First-principles data

Formula; Space group; Theory; Remark; Result
ordered Ge0.1875Si0.8125; P1; r2SCAN; -; "C44 68.8 GPa; C55 62.0 GPa; C66 68.8 GPa; C14 -3.3 GPa; C15 -12.4 GPa; C16 -4.9 GPa"
Ti2Cr4Zn3C3; C2/c; r2SCAN; -; "avg. Bader vol. (Ti) 10.3 Å3; avg. Bader vol. (Cr) 10.1 Å3; avg. Bader vol. (Zn) 17.0 Å3; avg. Bader vol. (C) 10.5 Å3"
MnGeF6; Fm-3m; r2SCAN+U; -; "dNN(Ge–F) 1.80 Å; dNN(Mn–F) 2.10 Å"
VPdPtAu; P4mm; r2SCAN; -; bulk modulus B 178 GPa
LaGaSnGe; Pmmm; r2SCAN; -; "partial DOS of Ge 4s states at EF per eV and Ge atom 0.035; partial DOS of Ge 4p states at EF per eV and Ge atom 0.43"
Rb2U3SnS8; R3m; r2SCAN+rVV10; -; spontaneous magnetization 0.15 T
BaGdCuO2(BO3); P4bm; r2SCAN+U; -; E_f -2.8 eV/atom
VCu5Zn4; P4/mmm; r2SCAN; metallic, and in good metals electrons carry most of the heat; "K/G 2.78; vl 4.91 km s⁻¹; transverse wave speed cT 2.42 km s⁻¹; average sound velocity 2.72 km s⁻¹; ΘD 348 K; minimum phonon thermal conductivity 1.0 W/mK"